Computed values

Compound; Symmetry; Functional; Result
Pd4GeSi; P-6; MACE-MPA-0 (machine-learned potential); "C44 75.72 GPa; ν_VRH 0.361; isotropic aggregate V_P 4.842 km/s; shear sound speed (polycrystalline) 2.259 km/s; θ_D from elastic constants 307.4 K"
SiSn; P-6m2; LDA; "C44 27.90 GPa; ν_VRH 0.264; empirically estimated Vickers hardness 5.424 GPa; isotropic aggregate V_P 4.945 km/s; shear sound speed (polycrystalline) 2.799 km/s; θ_D from elastic constants 310.5 K"
Ge3C; P63mc; PET-OMat-S (machine-learned potential); "C44 42.11 GPa; ν_VRH 0.281; empirically estimated Vickers hardness 6.361 GPa; isotropic aggregate V_P 5.047 km/s; shear sound speed (polycrystalline) 2.787 km/s; θ_D from elastic constants 355.5 K"
Cr4ZnSiC2; P-6m2; SevenNet-l3i5 (machine-learned potential); C44 44.04 GPa
Ga2NAs; P-4m2; PBE; "C44 65.62 GPa; ν_VRH 0.292; empirically estimated Vickers hardness 6.796 GPa; isotropic aggregate V_P 5.260 km/s; shear sound speed (polycrystalline) 2.852 km/s; θ_D from elastic constants 367.5 K"
HgZn3S2Te2; P3m1; PET-MAD-S 1.6 (machine-learned potential); C44 19.50 GPa
W2MoC3; P-6m2; PET-OMat-S (machine-learned potential); "C44 237.1 GPa; ν_VRH 0.220; isotropic aggregate V_P 7.311 km/s; shear sound speed (polycrystalline) 4.382 km/s; θ_D from elastic constants 658.8 K"
TaNbB2; R-3m; MACE-MPA-0 (machine-learned potential); "C44 241.6 GPa; ν_VRH 0.228; isotropic aggregate V_P 7.357 km/s; shear sound speed (polycrystalline) 4.367 km/s; θ_D from elastic constants 625.4 K"